DFT results

trigonal AgSbTeO$_{6}$(10$\bar{1}$2) slab [P$\bar{3}$1c, no. 163], 2 O termination above 2 O and SbTe, from the bulk band edges by HSE06 -> E$_{vac}$ − E$_{CBM}$ 5.8 eV
tetragonal ordered Mg$_{0.25}$Hg$_{0.5}$Cd$_{0.25}$Se(102) slab [I$\bar{4}$2m, no. 121], MgHg$_{2}$CdSe$_{4}$ termination above MgHg$_{2}$CdSe$_{4}$, from the bulk band edges by HSE06 -> E$_{vac}$ − E$_{CBM}$ 5.0 eV
Ba2MgBi2 [Cmc21], (010) surface, ending in Ba over Bi, from the bulk band edges by HSE06 -> E$_{vac}$ − E$_{CBM}$ 2.1 eV
orthorhombic Cu$_{2}$In$_{2}$O$_{5}$(100) slab [Pna2$_{1}$, no. 33], a half-occupied layer of O termination above Cu, In, a half-occupied layer of O, O, 2 O, In, Cu, Cu, In, 2 O, O, 2 O, In, Cu, Cu, In, 2 O and O, from the bulk band edges by HSE06 -> E$_{vac}$ − E$_{CBM}$ 4.5 eV
W2MoSe6 [P3m1], (0001) surface, ending in Se over W, Se, Se and Mo, from the bulk band edges by r²SCAN+rVV10 -> E$_{vac}$ − E$_{CBM}$ 4.0 eV
cubic SiO$_{2}$(111) slab [I$\bar{4}$3m, no. 217], a half-occupied layer of O termination above O, from the bulk band edges by HSE06 -> E$_{vac}$ − E$_{CBM}$ 2.8 eV [expt.: SiO2 (amorphous): electron affinity 0.9 eV (298 K)]
spurrite Ca$_{5}$Si$_{2}$O$_{8}$(CO$_{3}$), (010)-oriented surface, a half-occupied layer of Ca$_{4}$O$_{2}$ termination above CaO$_{2}$, CaO$_{4}$, O$_{2}$C, SiO, Ca$_{2}$Si$_{2}$O$_{2}$, SiO, O$_{2}$C, CaO$_{4}$, CaO$_{2}$, Ca$_{4}$O$_{2}$ and CaO$_{2}$, from the bulk band edges by r2SCAN -> E$_{vac}$ − E$_{CBM}$ -0.3 eV
hexagonal LiMg$_{2}$RuH$_{7}$(10$\bar{1}$0) slab [P6$_{3}$/mmc, no. 194], Mg$_{2}$H$_{3}$ termination above 4 H, from the bulk band edges by HSE06 -> E$_{vac}$ − E$_{CBM}$ 1.4 eV
triclinic ordered Ga$_{1.5}$Al$_{0.5}$O$_{3}$(010) slab [P$\bar{1}$, no. 2], 2 O termination above GaAlO$_{2}$, from the bulk band edges by HSE06 -> E$_{vac}$ − E$_{CBM}$ 3.3 eV
wurtzite-derived Zn$_{3}$MoN$_{4}$(001) slab, 3 N termination above Zn$_{3}$Mo, from the bulk band edges by r2SCAN -> E$_{vac}$ − E$_{CBM}$ 4.1 eV
monoclinic CsAuCl$_{4}$(001) slab [C2/c, no. 15], a half-occupied layer of Cs termination above Cl, from the bulk band edges by HSE06 -> E$_{vac}$ − E$_{CBM}$ 4.0 eV
melilite-type Ca$_{2}$MgSi$_{2}$O$_{7}$(100) slab, O termination above Ca, from the bulk band edges by r2SCAN -> E$_{vac}$ − E$_{CBM}$ 2.5 eV
MgHg2Te3 [Cc], (010) surface, ending in MgHgTe2 over Hg2Te2, from the bulk band edges by r²SCAN+rVV10 -> E$_{vac}$ − E$_{CBM}$ 4.7 eV
BaAl4O7 [C2/c], (001) surface, ending in O over O and Al2O, from the bulk band edges by HSE06 -> E$_{vac}$ − E$_{CBM}$ 1.4 eV
melilite-type Ba$_{2}$MgSi$_{2}$O$_{7}$(100) slab, O termination above Ba, from the bulk band edges by HSE06 -> E$_{vac}$ − E$_{CBM}$ 1.2 eV
orthorhombic Sr$_{2}$CaMoO$_{6}$(001) slab [Pmmn, no. 59], a half-occupied layer of O termination above 2 Sr, from the bulk band edges by HSE06 -> E$_{vac}$ − E$_{CBM}$ 3.3 eV